With r2SCAN+D3(BJ), we obtain for In$_4$Ga$_2$Te$_3$Se$_3$ in P3m1, #156 (-1.2% biaxial strain parallel to (0001)) a strain energy E$_s$ of 2.478 meV per atom and an average in-plane stress (tensile positive) of -1.055 GPa.
With rev-vdW-DF2, we obtain for Ga7AlTe3Se5 in P3m1 (+1.5% biaxial strain in the (0001) plane) a strain energy E$_s$ of 3.314 meV per atom and an average in-plane stress (tensile positive) of 1.321 GPa.